Calculated properties

C solute at the (11-21)[1-100] STGB in hcp Ru, interstitial, 4.77 solute atoms per nm² / PBEsol + Landauer transport (remark: the same calculation in r2SCAN missed its lab check on pure metals' clean boundaries) / additional specific resistance due to the solute: 0.247 fΩ m² / specific resistance: 0.645 fΩ m² / average electron reflection coefficient: 50.2 % / Landauer conductance per unit area: 0.7789 ×10¹⁵ S/m²
NiAl(110) (clean surface), surface Ni atom (bonded to 6 Al and 4 Ni, and to Mo of the adsorbate; 0.3 Å below the adsorbate-free surface's top heavy atom) beside intact adsorbed MoO2Cl2, coverage 1.08 per nm² / r²SCAN on r²SCAN+rVV10 geometries / initial-state Bader charge of Ni (no core hole): -1.88 e / Bader charge of Ni with the core hole (hole charge included): -1.25 e
wurtzite AlN with Ga on 4.17% of the cation sites and La on 4.17% of the cation sites, stress-free, one quasi-random Al44Ga2La2N48 cell, single domain / r²SCAN+rVV10 (remark: not checked against measurements) / stiffness tensor element c11: 364 GPa / stiffness tensor element c12: 138 GPa / stiffness tensor element c13: 108 GPa / stiffness tensor element c33: 362 GPa / stiffness tensor element c44: 106 GPa
oxygen vacancy in amorphous In–Ga–Zn–O (In:Ga:Zn = 2:1:1), Fermi level at the conduction band minimum, against ½O2 / r2SCAN (remark: a learned potential made the glass; not checked against measurements) / SD of E_form over sites (charge state +2): 0.69 eV